RPBE//rev-vdW-DF2 predicts that the reaction CH2C(C)O* + O* → CHC(C)O* + OH* on the Mo(110) surface (remark: not checked against measurements) has a reaction energy (each species adsorbed separately) of 1.32 eV.
r²SCAN ΔSCF on r²SCAN+rVV10 geometries gives a C atom (in C6H14NSi; bonded to H, N and 2 C; one of 2 alike) of reacted SiH3(NiPr2) (split into C6H14NSi (on O and Ru) and 3 × H (on Ru)) on O-precovered Ru(0001) (0.25 ML, hcp sites, 2×2) (coverage 0.99 per nm²) (remark: not checked against measurements; other products may be lower; the hole is probably overscreened in this small cell) a core-level C 1s binding-energy shift (relative to C bonded to H, N and 2 C in gaseous SiH3(NiPr2), after adding the adsorbate-free surface's work function) of -0.52 eV and a final-state (screening) part of the C 1s shift (relative to C bonded to H, N and 2 C in gaseous SiH3(NiPr2), after adding the adsorbate-free surface's work function) of -1.41 eV.